Simulation summary

Within HSE, double perovskite NbEuBa$_{2}$O$_{6}$ (Fm$\bar{3}$m, no. 225) is found to have a computed band gap of 3.75 eV. ScRuAl (I4mm) was studied in HSE, where its computed band gap equals 0.37 eV. Fe$_{2}$FrS$_{3}$ (Cmcm, no. 63) was studied in HSE, where its computed band gap equals 2.48 eV. K2Mg2Se2S (C2/m) was studied in HSE, where its computed band gap equals 3.50 eV. Within HSE, Ni$_{3}$AgO$_{2}$F$_{6}$ (P$\bar{3}$m1, no. 164) is found to have a computed band gap of 0.50 eV. RhThGeH (P4/nmm, no. 129) was studied in r²SCAN, where its computed band gap equals 0.00 eV. ScPdLaTe$_{3}$ (P2$_{1}$/m, no. 11) was studied in r²SCAN+rVV10, where its computed band gap equals 0.00 eV. PdBa$_{2}$ (I4$_{1}$/amd, no. 141) was studied in r²SCAN, where its computed band gap equals 0.00 eV. C6H8O4Zn (P2/c) was studied in r²SCAN+rVV10, where its computed band gap equals 5.44 eV. PtScP (P2$_{1}$/m, no. 11) was studied in r²SCAN, where its computed band gap equals 0.00 eV. CuPt$_{5}$Nb (P4/mmm, no. 123) was studied in r²SCAN, where its computed band gap equals 0.00 eV. Within HSE, Tl2BiNpO6 (Fm-3m) is found to have a computed band gap of 1.93 eV.